Calculated properties

* Ga$_{4}$As$_{3}$Bi (P$\bar{4}$3m): DFT (PBEsol) (remark: without LO-TO splitting) highest optical phonon frequency at Γ 241 cm^-1
* InFBrI (R3m): r2SCAN+D3(BJ) (remark: without LO-TO splitting) highest optical phonon frequency at Γ 273 cm^-1
* Si$_{4}$GeSn$_{3}$ (Cm), -2% strain applied along the [100] axis: DFT (r2SCAN) (remark: without LO-TO splitting) highest optical phonon frequency at Γ 427 cm^-1
* SrRuFeB2 (I-4m2): DFT (PBEsol) (remark: without LO-TO splitting) highest optical phonon frequency at Γ 663 cm^-1
* AlGaSe$_{5}$ (I$\bar{4}$), at 2 gigapascals: DFT (PBEsol) (remark: without LO-TO splitting) highest optical phonon frequency at Γ 376 cm^-1
* Au$_{4}$Si (I$\bar{4}$2m): DFT (LDA) (remark: without LO-TO splitting) highest optical phonon frequency at Γ 341 cm^-1
* BiGaO3 (Pcca), +1.2% uniaxial strain along [001]: r2SCAN+D4 (remark: without LO-TO splitting) highest optical phonon frequency at Γ 744 cm^-1
* HfSn$_{3}$SSe$_{7}$ (P3m1), (0001) biaxial strain, ε = -1.2%: rVV10 (remark: without LO-TO splitting) highest optical phonon frequency at Γ 296 cm^-1
* Cs$_{4}$BeAs$_{2}$ (R$\bar{3}$m): DFT (PBEsol) (remark: without LO-TO splitting) highest optical phonon frequency at Γ 768 cm^-1
* Y$_{3}$Ru$_{2}$Ni (P4/mmm), (110) biaxial strain, ε = -1%: hybrid DFT (HSE06) (remark: without LO-TO splitting) highest optical phonon frequency at Γ 228 cm^-1
* WTaTiC$_{3}$ (P$\bar{6}$): DFT (PBEsol) (remark: without LO-TO splitting) highest optical phonon frequency at Γ 675 cm^-1
* Hf3TiCN3 (Pm-3m): SevenNet-l3i5 (machine-learned potential) (remark: without LO-TO splitting) highest optical phonon frequency at Γ 557 cm^-1
* CsTaF$_{6}$ (Fm$\bar{3}$m): PET-MAD-S 1.6 (machine-learned potential) (remark: without LO-TO splitting) highest optical phonon frequency at Γ 681 cm^-1
* Zn$_{3}$Al (C2/m), (010) biaxial strain, ε = +2%: HISS (remark: without LO-TO splitting) highest optical phonon frequency at Γ 261 cm^-1
* Au$_{2}$ZnSiTe$_{4}$ (I$\bar{4}$): PET-OMat-S (machine-learned potential) (remark: without LO-TO splitting) highest optical phonon frequency at Γ 309 cm^-1
* CsAlH4 (F-43m): DFT (LDA) (remark: without LO-TO splitting) highest optical phonon frequency at Γ 1726 cm^-1
* CsYLuF7 (Amm2), on the lattice of CsLuScF7: DFT (PBEsol) (remark: without LO-TO splitting) highest optical phonon frequency at Γ 549 cm^-1
* YScSn (P4/nmm): hybrid DFT (HSE06) (remark: without LO-TO splitting) highest optical phonon frequency at Γ 246 cm^-1
* Cu$_{2}$ZnCl$_{4}$ (P$\bar{4}$2m), same cell size and shape as Cu$_{2}$ZnBr$_{4}$: hybrid DFT (HSE06) (remark: without LO-TO splitting) highest optical phonon frequency at Γ 250 cm^-1
* HgZn$_{5}$Te$_{6}$ (P3m1): Stillinger-Weber (force field) (remark: without LO-TO splitting) highest optical phonon frequency at Γ 276 cm^-1
* Sr3Ca2Bi2O2 (P-4m2): DFT (r2SCAN) (remark: without LO-TO splitting) highest optical phonon frequency at Γ 404 cm^-1
* InGaSTe (P$\bar{3}$m1): HSE06+D3(BJ) (remark: without LO-TO splitting) highest optical phonon frequency at Γ 296 cm^-1
* NaAg$_{4}$Cl$_{5}$ (I4/mmm), +1.5% strain along [001], no Poisson relaxation: GFN1-xTB (tight binding) (remark: without LO-TO splitting) highest optical phonon frequency at Γ 220 cm^-1
* InAl$_{2}$N$_{3}$ (P3m1), at 1.5 gigapascals: DFT (PBEsol) (remark: without LO-TO splitting) highest optical phonon frequency at Γ 788 cm^-1
* wurtzite AlP (P63mc): DFT (PBEsol) (remark: without LO-TO splitting) highest optical phonon frequency at Γ 434 cm^-1
* In4P3As (P3m1), +2.4% uniaxial strain along [0001], other dimensions held: DFT (PBEsol) (remark: without LO-TO splitting) highest optical phonon frequency at Γ 312 cm^-1
* MgHgGe2As4 (I-4), -1.2% uniaxial strain along [001]: DFT (PBEsol) (remark: without LO-TO splitting) highest optical phonon frequency at Γ 292 cm^-1
* Hf$_{2}$Ta$_{3}$Pt (R$\bar{3}$m): DFT (PBEsol) (remark: without LO-TO splitting) highest optical phonon frequency at Γ 250 cm^-1
* In$_{7}$Sb$_{2}$ (P$\bar{3}$1m): PET-OMat-S (machine-learned potential) (remark: without LO-TO splitting) highest optical phonon frequency at Γ 84 cm^-1
* MgZn$_{5}$O$_{6}$ (P31m): rigid-ion Morse (force field) (remark: without LO-TO splitting) highest optical phonon frequency at Γ 653 cm^-1
* TaRuRhCu (Pmmm): DFT (PBEsol) (remark: without LO-TO splitting) highest optical phonon frequency at Γ 237 cm^-1
* Cs$_{2}$Li$_{3}$H$_{5}$ (C2/m): DFT (PBEsol) (remark: without LO-TO splitting) highest optical phonon frequency at Γ 1045 cm^-1